{"compound": "breakdown of RuO(OH) already adsorbed on ruthenium (10-15) into RuO* and OH*", "method": "rev-vdW-DF2", "remark": "this method missed its lab check; the barrier may be too low, as DFT didn't follow the whole path", "activation energy from the adsorbed reactant [eV]": 0.29}
{"compound": "decomposition of surface-bound CNH to surface-bound CN and hydrogen adatom on Mo(111)", "method": "rev-vdW-DF2", "remark": "this method missed its lab check", "activation energy from the adsorbed reactant [eV]": 0.87}
{"compound": "the reaction CH2CCCH* → CH2CC* + CH* on Rh(211)", "method": "optB88-vdW//rev-vdW-DF2", "remark": "the same calculation in rev-vdW-DF2 missed its lab check", "activation energy from the adsorbed reactant [eV]": 1.21}